Ti4IrNi3 (space group R-3m), +1.6% isotropic strain within the (0001) plane
functional: LDA
N(E) within ~0.2 eV of EF: 1.338 states/eV per atom

VFeCoGe (space group P4mm)
functional: PBEsol
N(E) within ~0.2 eV of EF: 1.071 states/eV per atom
Fermi-surface average of vF: 1.942 10⁵ m/s
spin polarisation near the Fermi level: 23.83 %
GH: 54.46 GPa
polycrystalline Young's modulus (Hill): 151.0 GPa
elastic modulus C11: 255.2 GPa

Sn2Cd3SeTe4 (space group I4mm)
functional: r²SCAN-L
N(E) within ~0.2 eV of EF: 0.178 states/eV per atom

ordered Ge0.75Si0.25C (space group Pm)
functional: v2-sregTM
N(E) within ~0.2 eV of EF: 0.213 states/eV per atom